Within LAK on r2SCAN geometries, an In atom (bonded to 5 O; 3.81 Å from the defect) at an O vacancy holding one H (charge +1; as H on metal; the missing O was bonded to 2 Ga and 1 Zn; nearest metals Ga at 1.7 Å, Zn at 1.8 Å, Ga at 2.8 Å, Zn at 3.4 Å and Ga at 3.7 Å) in underdense amorphous InGaZnO$_4$ of density 5.24 g/cm³ (remark: such values missed their lab check, which had only other elements; a learned potential made the glass; the structure isn't a minimum in HSE06; includes a lasting rearrangement of the glass) is found to have a quadrupole coupling constant C_Q of ¹¹⁵In of 153 MHz.